Calculated properties

extra O atom at an interstitial site near the amorphous HfO2/amorphous InGaZn4O7 interface, within amorphous InGaZn4O7, 0.5 Å off interface 1, attached to 2 O in charge state q = +2, to 2 Hf and 1 Zn in charge state q = -2 by HISS (remark: one site in one model; a metastable level in HSE06; includes a wider rearrangement of the stack; the defect moves or rebonds away from this site; the same calculation in HSE06 missed its lab check) -> -1/-2 CTL referenced to the VBM of amorphous InGaZn4O7 2.20 eV
near-interface N_O in an a-Al2O3/a-InGaZn4O7 stack, 6.4 Å from interface 1 in a-InGaZn4O7, coordinated by 1 Ga, 1 In and 2 Zn by r2SCAN (remark: one site in one model; a metastable level in HSE06; the glass itself may hold the carrier; the same calculation in HSE06 missed its lab check) -> 0/-1 CTL referenced to the VBM of amorphous InGaZn4O7 0.26 eV